amorphous InGaZnO4, O atom (neighbours Ga at 1.82 Å (which has 4 O), Zn at 1.92 Å (3 O), Zn at 2.11 Å (6 O), Zn at 2.14 Å (5 O); 5.15 Å from the defect) at an O vacancy holding one H (charge 0; as H on metal; the missing O was bonded to 3 In and 1 Ga; nearest metals Ga at 1.7 Å, In at 2.0 Å, In at 2.3 Å, In at 2.5 Å and Ga at 3.4 Å) by LAK on r2SCAN geometries (remark: a learned potential made the glass; this form is never the stable one in HSE06) => site-projected s spin magnetisation (PAW sphere) 0.005 electrons, atomic p spin population (PAW sphere) 0.059 electrons